Computed values

At the PBEsol level, Mg3ZnO4 (P-43m) shows a V/N of 11.9 Å³ per atom.
At the PET-OMAD-S+D3(BJ) (machine-learned potential) level, AgCuS (Cmcm) (remark: doubtful: it relaxed to a cell whose proportions differ from the given one's by over 8%) shows a formation energy from the elements of -0.10 eV/atom.
According to PBEsol, a (010)-oriented oP10-FeB4 surface (5.3 Å film) has an E_surf of 4.09 J/m^2.
According to LDA, a (11-20)-oriented trigonal BeZnO2 surface (No. 156) (5.9 Å film) (remark: doubtful: it includes the strain energy of another functional's geometry) has an E_surf of 0.96 J/m^2.
According to PBEsol, a (010)-oriented orthorhombic TiIrO4 surface (No. 65) (12.9 Å film) has a mean NN distance of 1.938 Å, a film thickness measured between the outermost atomic centers of 12.25 Å and a min. internuclear distance of 1.810 Å.
At the PBE level, Sc6AlInN8 (Pm) shows a ρ of 4.779 g/cm³, a mean NN distance of 2.215 Å, an a-axis length of 5.496 Å, a lattice parameter b of 3.186 Å, a c of 10.54 Å and a conventional unit cell angle β of 99.59 °.
At the LDA level, the point defect S_N (site 5 of 8) in monoclinic GeSi2N4 (No. 6) (1 in 16) (remark: doubtful: it includes the strain energy of another functional's geometry) shows a substitutional energy of 4.10 eV.
According to PBEsol, the point defect Cu_i^{0} in trigonal ordered Sn0.5Ge0.5 (No. 156) (24-atom cell) has a largest displacement of a host atom of 0.051 Å.
According to PBE, triclinic ordered RbAuI0.5Br2.5 (No. 1) has a conduction-band effective mass of 0.14 m_e.
According to revPBE+D3(BJ), a (001)-oriented rutile SnO2 surface (No. 136) (8.0 Å film) has an E_surf of 2.22 J/m^2.
According to PBE, a (001)-oriented orthorhombic Ta2VC3 surface (No. 71) (4.7 Å film) has a mean NN distance of 2.143 Å, a film thickness measured between the outermost atomic centers of 3.075 Å and a min. internuclear distance of 2.100 Å.
At the PBEsol+U level, the point defect Ti_Sr^{0} in cubic SrTiO3 (No. 221) (40-atom cell) shows a M_tot per cell of 2 μ_B and a largest local spin magnetic moment μ_spin of 1.845 μ_B.
According to B3LYP, the point defect Ga_Pb in rhombohedral PbSnSTe (No. 160) (25% Ga) (remark: doubtful: the step to a band edge, which was taken from another method's bands, may not hold here) has a calculated HOMO-LUMO energy gap ΔEHL of 0.000 eV.
According to revPBE, C substituting for P in BaMn2P2 (I4/mmm) (1 in 10) has a near-Fermi-level density of states (DOS, window half-width ≈ 0.4 eV) of 0.697 states/eV per atom, a spin polarization near the Fermi level of -38.19 %, a M_tot per cell of 13.5 μ_B and a largest local spin magnetic moment μ_spin of 1.474 μ_B.
At the PBE level, a (100)-oriented monoclinic ordered Hf0.6Ti0.4N surface (No. 12) (9.1 Å film) shows a mean NN distance of 2.092 Å, a film thickness measured between the outermost atomic centers of 7.845 Å and a min. internuclear distance of 2.019 Å.
At the LDA level, an isolated sheet of SnGePI shows an electron affinity of 4.40 eV.